Simulation summary

## YInS2 (R3m)
r²SCAN+SOC results
intrinsic Seebeck coefficient along the a axis at 600 K: -9 μV K⁻¹

## CaGa2P2 (P63/mmc)
r²SCAN+SOC results
remark: The undoped crystal's own electrons and holes change the coefficient by 10 μV/K or more up to 10¹⁸ per cm³ at 600 K and up to 10¹⁹ at 900 K, and the second set's often at heavier doping and lower temperature too. Those values hang on the gap, and on giving electrons and holes the same relaxation time. r2SCAN usually makes a gap too narrow. HSE06 gives these bands a gap of 0.76 eV
intrinsic thermopower at 900 K: -4 μV K⁻¹

## CaAgSeF (P4/nmm)
HSE06+SOC results
intrinsic thermopower at 900 K: -566 μV K⁻¹

## Li2BaCd2Ge2 (R-3m)
HSE06+SOC results
intrinsic Seebeck coefficient along the a axis at 300 K: -6 μV K⁻¹
intrinsic Seebeck coefficient along the a axis at 600 K: -5 μV K⁻¹
intrinsic Seebeck coefficient along the a axis at 900 K: 1 μV K⁻¹

## Sr3Si2As4 (C2/c)
r²SCAN+SOC results
remark: The undoped crystal's own electrons and holes change the coefficient by 10 μV/K or more up to 10¹⁸ per cm³ at 900 K, and the second set's often at heavier doping and lower temperature too. Those values hang on the gap, and on giving electrons and holes the same relaxation time. r2SCAN usually makes a gap too narrow. HSE06 gives these bands a gap of 1.47 eV
Seebeck coeff. (intrinsic, 3rd most conductive direction, 900 K): 62 μV K⁻¹

## BaIn2As2 (P2/m)
HSE06+SOC results
Seebeck coeff. (intrinsic, 3rd most conductive direction, 300 K): -707 μV K⁻¹

## CaIrIn4 (Pmma)
r²SCAN+SOC results
remark: The undoped crystal's own electrons and holes change the coefficient by 10 μV/K or more up to 10²¹ per cm³ at 300 K, up to 10²¹ at 600 K and up to 10²¹ at 900 K, and the second set's often at heavier doping and lower temperature too. Those values hang on the overlap, and on giving electrons and holes the same relaxation time. HSE06 gives these bands no gap
intrinsic c-axis thermopower at 300 K: 1 μV K⁻¹
intrinsic c-axis thermopower at 600 K: 0 μV K⁻¹
intrinsic c-axis thermopower at 900 K: 0 μV K⁻¹

## Tl3SbS4 (P-1)
HSE06+SOC results
intrinsic thermopower at 900 K: -430 μV K⁻¹